First-principles data

We ran DFT-LDA on CsNaSeF6 (P312, trigonal) (-1% (0001) biaxial strain) and found that its theoretical band-gap energy is 4.48 eV.
We ran r2SCAN meta-GGA on LiCd<sub>2</sub>AlO<sub>4</sub> (I-42m, No. 121) (at the lattice parameters of LiZn<sub>2</sub>AlO<sub>4</sub>) and found that its mean nearest-neighbour (NN) spacing is 1.828 angstrom and its average nearest-neighbor distance at the 4-coordinate Cd site is 2.084 angstrom.
We ran rev-vdW-DF2 on copper(I) dicyanamide (Cmcm, No. 63) (remark: doubtful) and found that its hole eff. mass (directional harmonic avg.) is 1.082 m0.
We ran rVV10 on SnGeO<sub>3</sub> (R3, No. 146) and found that its bulk modulus is 45 GPa.
We ran rigid-ion Morse (force field) on strontium orthogermanate (Ama2, No. 40) and found that its average volume per atom is 16.2 Å³ per atom.
When BaSrGa<sub>2</sub>Sn<sub>2</sub> (P4mm, No. 99) is calculated with HISS, the average volume per atom is 31.0 Å³ per atom.
When Mo4ZnGaC2 (P-6m2) is calculated with PET-MAD-S 1.6 (machine-learned potential) (remark: without LO-TO splitting), the highest-frequency Γ mode without LO–TO splitting is 585 1/cm.
When Nb<sub>4</sub>Rh<sub>4</sub>Sn<sub>3</sub>Sb (P-43m, No. 215) (under biaxial strain of +1% in the (111) plane, other dimensions fixed) is calculated with r2SCAN meta-GGA, the mean nearest-neighbour (NN) spacing is 2.671 angstrom, the minimum first-shell distance around Sn is 2.692 angstrom and the maximum distance from Sn to its first-shell neighbors is 2.700 angstrom.
We ran DFT-LDA on ZnGePAs (R3m, No. 160) and found that its DOS within ~0.2 eV of E<sub>F</sub> is 0.080 states/eV per atom.
We ran PET-OMat-S (machine-learned potential) on Rh10SnPb (C2/m) (+1% uniaxial strain along [100]) and found that its min. optical phonon freq. at Γ (imag. as negative) is 71.36 1/cm.
When LaSn<sub>3</sub>P<sub>4</sub> (Pm-3m, No. 221) is calculated with HSE06 hybrid DFT (remark: doubtful: it includes the strain energy of another functional's geometry), the E<sub>mix</sub> (ref. SnP and LaP, both Fm-3m) is 138.1 meV/atom.
We ran DFT (PBEsol) on Mo<sub>2</sub>CuGa (Pmmm, No. 47) and found that its DOS within ~0.2 eV of E<sub>F</sub> is 0.536 states/eV per atom, its average Fermi velocity is 5.387 10⁵ m/s, its unscreened plasma energy averaged over polarisation directions is 6.060 eV and its directionally averaged resistivity–mean free path product is 8.785 10⁻¹⁶ Ω m².